LiZnAlS3 (#36) / r2SCAN+rVV10 / D_calc 2.78 g/cm^3 / ΔE vs. competing phases 24 meV atom⁻¹ / E_coh per atom 3.99 eV atom⁻¹
BaGe (Cmcm) / DFT (r2SCAN) / D_calc 5.27 g/cm^3 / ΔE vs. competing phases -30 meV atom⁻¹ / E_coh per atom 3.68 eV atom⁻¹ / DOS(E_F) 0.23 per eV per atom
Y17Zr2N21 (#12) / DFT (r2SCAN) / D_calc 5.86 g/cm^3 / ΔE vs. competing phases 80 meV atom⁻¹ / E_coh per atom 6.35 eV atom⁻¹ / DOS(E_F) 0.04 per eV per atom
BiW2Se3SBr2Cl (#5) / DFT (r2SCAN) / D_calc 6.42 g/cm^3 / ΔE vs. competing phases 26 meV atom⁻¹ / E_coh per atom 4.03 eV atom⁻¹
AlRuO3 (#155) / DFT (r2SCAN) / D_calc 6.18 g/cm^3 / ΔE vs. competing phases 103 meV atom⁻¹ / E_coh per atom 5.77 eV atom⁻¹
RhAsSe (#148) / r2SCAN+rVV10 / D_calc 8.10 g/cm^3 / ΔE vs. competing phases 62 meV atom⁻¹ / E_coh per atom 4.48 eV atom⁻¹ [experiment: RhAsSe (pyrite-type derivative): density = 8.16 g/cm³ (298 K, X-ray density)]
NaSr4YAlCm(BO3)6 (P1) / DFT (r2SCAN) / D_calc 4.76 g/cm^3 / ΔE vs. competing phases 12 meV atom⁻¹ / E_coh per atom 6.45 eV atom⁻¹
TeSeO5 (P-1) / r2SCAN+D4 / D_calc 4.73 g/cm^3 / ΔE vs. competing phases 36 meV atom⁻¹
KNaLa4Ge2Te3 (#156) / DFT (PBEsol) / D_calc 5.28 g/cm^3 / ΔE vs. competing phases 111 meV atom⁻¹ / DOS(E_F) 0.13 per eV per atom
Ca7Ag24BeF48 (#8) / DFT (r2SCAN) / D_calc 5.08 g/cm^3 / ΔE vs. competing phases 69 meV atom⁻¹ / E_coh per atom 3.67 eV atom⁻¹
Be7Al2P2S4Cl6 (#21) / r2SCAN+rVV10 / D_calc 2.29 g/cm^3 / ΔE vs. competing phases 87 meV atom⁻¹ / E_coh per atom 4.21 eV atom⁻¹
IrGe4 (#152) / DFT (r2SCAN) / D_calc 9.16 g/cm^3 / ΔE vs. competing phases 38 meV atom⁻¹ / E_coh per atom 4.65 eV atom⁻¹ / DOS(E_F) 0.23 per eV per atom
CuV2O6 (#2) / r2SCAN+U / D_calc 3.92 g/cm^3 / ΔE vs. competing phases -6 meV atom⁻¹
Zr6Pd16Al7 (#225) / DFT (r2SCAN) / D_calc 8.66 g/cm^3 / ΔE vs. competing phases -11 meV atom⁻¹ / E_coh per atom 5.18 eV atom⁻¹ / DOS(E_F) 0.52 per eV per atom
InGeTe (#166) / r2SCAN+rVV10 / D_calc 5.61 g/cm^3 / ΔE vs. competing phases 38 meV atom⁻¹ / E_coh per atom 3.32 eV atom⁻¹ / DOS(E_F) 0.01 per eV per atom
HgCd2Te3 (#9) / r2SCAN+rVV10 / D_calc 6.46 g/cm^3 / ΔE vs. competing phases 4 meV atom⁻¹ / E_coh per atom 2.21 eV atom⁻¹
Ag3Mg2TaO6 (P63/mcm) / DFT (r2SCAN) / D_calc 6.99 g/cm^3 / ΔE vs. competing phases -26 meV atom⁻¹ / E_coh per atom 5.10 eV atom⁻¹
TiO2 (P-31m) / DFT (r2SCAN) / D_calc 4.30 g/cm^3 / ΔE vs. competing phases 65 meV atom⁻¹ / E_coh per atom 6.72 eV atom⁻¹ [experiment: TiO2 (phase not stated): density = 4.23 g/cm³ (fully dense), cohesive energy = 6.45 eV per atom (heats of formation)]
HfZr3Sn4O12 (Pc) / DFT (r2SCAN) / D_calc 6.05 g/cm^3 / E_coh per atom 6.30 eV atom⁻¹
ordered BaZr0.75Ti0.25O3 (#229) / r2SCAN+rVV10 / D_calc 6.21 g/cm^3 / ΔE vs. competing phases 9 meV atom⁻¹ / E_coh per atom 6.91 eV atom⁻¹
Rh5Cu (#123) / DFT (r2SCAN) / D_calc 11.93 g/cm^3 / ΔE vs. competing phases 35 meV atom⁻¹ / E_coh per atom 5.13 eV atom⁻¹ / DOS(E_F) 1.26 per eV per atom
LiMg7Te7Cl (#81) / r2SCAN+rVV10 / D_calc 3.54 g/cm^3 / ΔE vs. competing phases 75 meV atom⁻¹ / E_coh per atom 3.16 eV atom⁻¹
CaCd15Ge15SiAs32 (#1) / HSEsol / D_calc 5.52 g/cm^3
Ta4C5 (#87) / DFT (r2SCAN) / D_calc 12.02 g/cm^3 / ΔE vs. competing phases 386 meV atom⁻¹ / E_coh per atom 7.99 eV atom⁻¹ / DOS(E_F) 0.26 per eV per atom
Ni2Sc2O7 (#227) / r2SCAN+U / D_calc 5.02 g/cm^3 / ΔE vs. competing phases 43 meV atom⁻¹
Fe4GeBAs (#127) / DFT (r2SCAN) / D_calc 7.46 g/cm^3 / ΔE vs. competing phases 78 meV atom⁻¹ / E_coh per atom 4.59 eV atom⁻¹ / DOS(E_F) 0.53 per eV per atom
Ba4Sn3O10 (I4/mmm) / DFT (r2SCAN) / D_calc 6.91 g/cm^3 / ΔE vs. competing phases 0 meV atom⁻¹ / E_coh per atom 5.25 eV atom⁻¹
Ir6In2SnB3 (#189), non-spin-polarized / DFT (r2SCAN) / D_calc 14.15 g/cm^3 / E_coh per atom 6.03 eV atom⁻¹ / DOS(E_F) 0.265 per eV per atom
Sc2AlN (P63/mmc) / DFT (r2SCAN) / D_calc 3.37 g/cm^3 / ΔE vs. competing phases 118 meV atom⁻¹ / E_coh per atom 5.35 eV atom⁻¹ / DOS(E_F) 0.54 per eV per atom
ScCoGa5 (#123) / DFT (r2SCAN) / D_calc 6.81 g/cm^3 / E_coh per atom 3.71 eV atom⁻¹ / DOS(E_F) 0.288 per eV per atom
PdTl2 (#139) / DFT (r2SCAN) / D_calc 12.33 g/cm^3 / E_coh per atom 2.83 eV atom⁻¹ / DOS(E_F) 0.44 per eV per atom
RuRhIr2Pt2 (#10) / DFT (r2SCAN) / D_calc 18.85 g/cm^3 / ΔE vs. competing phases 34 meV atom⁻¹ / E_coh per atom 6.24 eV atom⁻¹ / DOS(E_F) 1.07 per eV per atom